orthorhombic Zr₂Sn (No. 62); r²SCAN; DOS near E_F (about ±0.4 eV): 0.805 states/eV per atom
hexagonal KNa₂ (No. 194), neutral Na self-interstitial (Naᵢ), supercell size: 36 atoms; mTASK; DOS near E_F (about ±0.4 eV): 0.474 states/eV per atom
tetragonal Sr₂AuGa₄Ge₃ (No. 115); GGA-PBEsol; DOS near E_F (about ±0.4 eV): 0.312 states/eV per atom
monoclinic ZrFe₁₀Si₂ (No. 12); r²SCAN; DOS near E_F (about ±0.4 eV): 0.536 states/eV per atom; spin polarization P close to the Fermi level: -18.02 %; maximum local spin moment: 2.846 Bohr magnetons
tetragonal Ta₂FeB₂ (No. 127), neutral Ta-on-Fe antisite defect (Ta_Fe), supercell size: 30 atoms; mTASK; DOS near E_F (about ±0.4 eV): 0.263 states/eV per atom; spin polarization P close to the Fermi level: 0.28 %; total magnetization of the cell: 11.82 Bohr magnetons; maximum local spin moment: 2.602 Bohr magnetons
Nb2InC MAX phase (P63/mmc), neutral Nb vacancy, 32-atom cell; GGA-PBEsol; DOS near E_F (about ±0.4 eV): 0.441 states/eV per atom
CuAuAgIn2Sn (Pmm2); HSE; DOS near E_F (about ±0.4 eV): 0.303 states/eV per atom; E_mix (ref. Au₂AgIn₂Sn and Cu₂AgIn₂Sn, both P-4m2): 3.873 meV per atom
hexagonal Nb₄InGaB₂ (No. 187); HISS; DOS near E_F (about ±0.4 eV): 0.229 states/eV per atom
tetragonal V₄W₅ (No. 139); DFT-LDA; DOS near E_F (about ±0.4 eV): 0.809 states/eV per atom
B20 PtAl (P213); DFT-LDA; DOS near E_F (about ±0.4 eV): 0.236 states/eV per atom
trigonal TaMoSe₂Te₂ (No. 156); rVV10; DOS near E_F (about ±0.4 eV): 0.498 states/eV per atom; spin polarization P close to the Fermi level: -1.39 %
hexagonal Ti₆CuAl (No. 187), neutral vacant Ti site (Va_Ti) (site 2 of 2), supercell size: 24 atoms; r²SCAN+D3(BJ)-ATM; DOS near E_F (about ±0.4 eV): 1.199 states/eV per atom
trigonal Pd₂BiTe₃ (No. 164); HSE; DOS near E_F (about ±0.4 eV): 0.406 states/eV per atom
Pd6MgIn (Cmmm); HSE; DOS near E_F (about ±0.4 eV): 0.343 states/eV per atom
MgLaSn (P4/nmm), neutral La vacancy, 24-atom cell; GGA-PBEsol; DOS near E_F (about ±0.4 eV): 0.657 states/eV per atom
rhombohedral TiTa₂VC₃ (No. 160), substitutional N on the C site (N_C) (next to 3 Ta and 3 V), on 1 of 12 sublattice sites; GGA-PBEsol (remark: doubtful: the average over energy may be far from the value at the Fermi level itself, and can even change the other way); DOS near E_F (about ±0.4 eV): 0.518 states/eV per atom